Simulation summary

hybrid DFT (HSE06) predicts that MoS2 (Pa-3) (at 2 GPa) (remark: doubtful: it includes the strain energy of another functional's geometry) has an enthalpy relative to the 1T phase of 116.9 meV/atom.